DFT results

Within r²SCAN+rVV10 shifted to the HSE06 gap, C22H32S4 in P-1, No. 2 is found to have a theoretical E_onset − Eg of 0.14 eV, a direct absorption edge (α = 10 μm⁻¹) of 3.21 eV, an absorption coefficient at 589 nm from direct transitions of 0.00 per μm and a theoretical maximum power conversion efficiency of a 0.5 μm thick solar cell from direct absorption of 7.5 %.
Within r²SCAN+rVV10, RbHgBrCl2 in Cmcm is found to have a CBM effective mass of 0.49 m₀.
Within r²SCAN+rVV10, MgIn5Se8 (magnesium indium selenide) in F-43m, No. 216 is found to have an optical dielectric constant (real part, 633 nm) of 6.9 and an imaginary part of the dielectric function at 633 nm of 0.17.
Within r²SCAN+rVV10, K3PrHo2Te6 (potassium praseodymium holmium telluride) in C2/m, No. 12 is found to have a volume per atom of 35.5 Å^3/atom.
Within DFT-r2SCAN, Fe3ZnAl4 in P4/mmm (remark: metallic, and in good metals electrons carry most of the heat) is found to have a Pugh ratio (K/G) of 1.59, a longitudinal sound velocity vL of 6.59 km s⁻¹, a transverse elastic wave velocity vt of 3.86 km s⁻¹, a Debye-averaged speed of sound of 4.28 km s⁻¹, a θ_Debye of 540 K and an amorphous limit of the lattice thermal conductivity of 1.4 W/m·K.
Within DFT-r2SCAN, Y4NiGa3 in Pmm2 is found to have an Y-4d N(EF) per eV per Y atom of 0.80, a Ni-3d N(EF) per eV per Ni atom of 0.46, a Ga-4s N(EF) per eV per Ga atom of 0.012 and a Ga-4p N(EF) per eV per Ga atom of 0.41.
Within DFT-r2SCAN, intermetallic Ti4FeRh5 in P4/mmm, No. 123 is found to have a Ti-3d N(EF) per eV per Ti atom of 1.03, a Fe-3d N(EF) per eV per Fe atom of 0.65 and a Rh-4d N(EF) per eV per Rh atom of 0.57.
Ti2SnN in R3m was studied in DFT-r2SCAN, where its ΔEf equals -1.14 eV/atom.